Computed values

LaRh2Ge2 in I4/mmm was studied in DFT (r2SCAN), where its mass density equals 8.71 g/cc, its formation energy with respect to competing phases equals -49 meV/atom, its crystal binding energy relative to isolated atoms equals 5.47 eV per atom and its electronic DOS g(EF) equals 0.49 per eV per atom.